Simulation summary

* TiSiC2 (space group P3m1), -3% uniaxial strain along [0001]: DFT (PBE) lowest optical phonon at the zone centre (negative if imaginary) 108.7 cm⁻¹, mean electronic relative permittivity 12.51, long-wavelength refractive index (mean over directions) 3.537
* VSSe, sheet, +1% biaxial strain in its plane: DFT (PBE) lowest optical phonon at the zone centre (negative if imaginary) 149.6 cm⁻¹
* In4AlN3Sb2 (space group Cm): PET-OMat-S (machine-learned potential) (remark: doubtful: it relaxed to a cell whose proportions differ from the given one's by over 8%) lowest optical phonon at the zone centre (negative if imaginary) 29.91 cm⁻¹
* Sc2BiAl3O9 (space group Cmmm): MACE-MPA-0 (machine-learned potential) lowest optical phonon at the zone centre (negative if imaginary) -270.5 cm⁻¹
* 1T-NbS2 (space group P-3m1): PBE+D3(BJ) lowest optical phonon at the zone centre (negative if imaginary) 232.1 cm⁻¹
* Cu2InGaO4 (space group P-3m1), +1.5% uniaxial strain along [0001], other dimensions held: DFT (PBEsol) lowest optical phonon at the zone centre (negative if imaginary) 47.62 cm⁻¹
* LaGd3O6 (space group Pm): MACE-MPA-0 (machine-learned potential) lowest optical phonon at the zone centre (negative if imaginary) 73.10 cm⁻¹
* BaSrTiNbO6 (space group F-43m): SevenNet-0 (machine-learned potential) lowest optical phonon at the zone centre (negative if imaginary) 46.34 cm⁻¹
* barium dichloride (space group P-3m1): PBE+D3(BJ) lowest optical phonon at the zone centre (negative if imaginary) 118.1 cm⁻¹, mean electronic relative permittivity 2.761, long-wavelength refractive index (mean over directions) 1.662, birefringence (extraordinary less ordinary index) -0.119 [experiment: BaCl2 (monoclinic): refractive index 1.7361 (single value)]
* ordered Zn0.5Hg0.5Br2, 2D slab, strained +3.6% along both in-plane axes: PET-MAD-S 1.6 (machine-learned potential) lowest optical phonon at the zone centre (negative if imaginary) 32.09 cm⁻¹
* Cu3Al3N2F6 (space group P-4m2): PET-MAD-S 1.6 (machine-learned potential) lowest optical phonon at the zone centre (negative if imaginary) 10.68 cm⁻¹
* ZrMnNi2 (space group Amm2): PET-OMat-S (machine-learned potential) lowest optical phonon at the zone centre (negative if imaginary) 120.0 cm⁻¹
* V4P2O (space group P-6m2): PET-OMat-S (machine-learned potential) lowest optical phonon at the zone centre (negative if imaginary) 109.1 cm⁻¹
* Zr2Fe (space group I4/mcm), uniaxially strained by +1.5% along [100]: DFT (PBEsol) lowest optical phonon at the zone centre (negative if imaginary) 73.19 cm⁻¹
* Bi2MgSnO6 (space group P4/mmm): MACE-MPA-0 (machine-learned potential) lowest optical phonon at the zone centre (negative if imaginary) -227.8 cm⁻¹
* MoSeTe (space group P-6m2), +2% isotropic strain within the (0001) plane: rev-vdW-DF2 lowest optical phonon at the zone centre (negative if imaginary) 24.60 cm⁻¹
* Ta5NbC2N4 (space group Cm): PET-OMat-S (machine-learned potential) lowest optical phonon at the zone centre (negative if imaginary) 147.3 cm⁻¹
* K4GaTaCl12 (space group R-3m): PET-MAD-S 1.6 (machine-learned potential) lowest optical phonon at the zone centre (negative if imaginary) -45.84 cm⁻¹
* SnSi3 (space group P-3m1), -1% biaxial strain in the (10-10) plane: DFT (PBEsol) lowest optical phonon at the zone centre (negative if imaginary) 44.76 cm⁻¹
* GeSi2O6 (space group C2), uniaxially strained by +1% along [100]: PET-OMat-S (machine-learned potential) lowest optical phonon at the zone centre (negative if imaginary) 113.9 cm⁻¹
* AsAlN2 (space group P3m1): DFT (PBEsol) lowest optical phonon at the zone centre (negative if imaginary) -39.97 cm⁻¹
* zinc-blende carborundum, uniaxially strained by +1.5% along [110]: Vashishta (force field) lowest optical phonon at the zone centre (negative if imaginary) 864.8 cm⁻¹
* β-tridymite silicon(IV) oxide (space group P6_3/mmc), uniaxially strained by +0.8% along [0001]: non-SCC DFTB (tight binding) lowest optical phonon at the zone centre (negative if imaginary) -105.0 cm⁻¹
* w-indium mononitride, [0001], [1-100] shear strain component = +2.4%: DFT (PBEsol) lowest optical phonon at the zone centre (negative if imaginary) 83.48 cm⁻¹